First-principles data

Calculations on monoclinic LiIn₂NpCl₆ in C2/m, No. 12 with r2SCAN+U yield a depth of the opposite-spin VBM below the overall VBM of 1.04 eV and an energy separation between the spin-up and spin-down conduction band minima of 0.03 eV. With r2SCAN+U, we obtain for monoclinic KTi(SO₄)₂·H₂O in P2₁/m, No. 11 a depth of the opposite-spin VBM below the overall VBM of 2.02 eV and an energy separation between the spin-up and spin-down conduction band minima of 0.65 eV. Calculations on C12H12Cl2CuN8O8 in C2/m with r2SCAN+rVV10 yield a depth of the opposite-spin VBM below the overall VBM of 0.01 eV and an energy separation between the spin-up and spin-down conduction band minima of 2.02 eV. Calculations on K2NbCl6 in P4/mnc with r2SCAN+rVV10 yield a depth of the opposite-spin VBM below the overall VBM of 2.58 eV and an energy separation between the spin-up and spin-down conduction band minima of 0.44 eV. With r2SCAN+U, we obtain for RbMnNpO6 in P312 a depth of the opposite-spin VBM below the overall VBM of 0.32 eV and an energy separation between the spin-up and spin-down conduction band minima of 0.09 eV. With r2SCAN+U, we obtain for monoclinic Li₄NiV₃(PO₄)₄ in Pm, No. 6 a depth of the opposite-spin VBM below the overall VBM of 0.04 eV and an energy separation between the spin-up and spin-down conduction band minima of 1.66 eV. With r2SCAN+rVV10, we obtain for orthorhombic KZnPuSe₃ in Cmcm, No. 63 a depth of the opposite-spin VBM below the overall VBM of 1.26 eV and an energy separation between the spin-up and spin-down conduction band minima of 1.00 eV. Calculations on triclinic C₂₄H₃₂CuN₄O₆ in P-1, No. 2 with r2SCAN+rVV10 yield a depth of the opposite-spin VBM below the overall VBM of 0.38 eV and an energy separation between the spin-up and spin-down conduction band minima of 1.58 eV. Calculations on Mn(BF4)2 in C2/m with r2SCAN+U+rVV10 yield a depth of the opposite-spin VBM below the overall VBM of 1.72 eV and an energy separation between the spin-up and spin-down conduction band minima of 0.16 eV. With r2SCAN+U, we obtain for Ag6CuF8 in C2/m a depth of the opposite-spin VBM below the overall VBM of 0.00 eV and an energy separation between the spin-up and spin-down conduction band minima of 0.02 eV. With r2SCAN+U, we obtain for K2CeNb5O15 in P4/mbm a depth of the opposite-spin VBM below the overall VBM of 1.86 eV and an energy separation between the spin-up and spin-down conduction band minima of 0.01 eV. With r2SCAN+U, we obtain for Ca2SnVO6 in P21/c a depth of the opposite-spin VBM below the overall VBM of 1.62 eV and an energy separation between the spin-up and spin-down conduction band minima of 0.69 eV. Calculations on monoclinic Rb₂Pu₂TiS₆ in C2/m, No. 12 with r2SCAN+rVV10 yield a depth of the opposite-spin VBM below the overall VBM of 1.64 eV and an energy separation between the spin-up and spin-down conduction band minima of 0.41 eV. With r2SCAN+rVV10, we obtain for K2TaBr6 in P21/c a depth of the opposite-spin VBM below the overall VBM of 2.42 eV and an energy separation between the spin-up and spin-down conduction band minima of 0.42 eV. Calculations on HgCrMoF6 in P-31c with r2SCAN+U yield a depth of the opposite-spin VBM below the overall VBM of 0.02 eV and an energy separation between the spin-up and spin-down conduction band minima of 0.88 eV. Calculations on tetragonal yttrium chromate(V) (YCrO₄) in I4₁22, No. 98 with r2SCAN+U yield a depth of the opposite-spin VBM below the overall VBM of 2.08 eV and an energy separation between the spin-up and spin-down conduction band minima of 0.65 eV.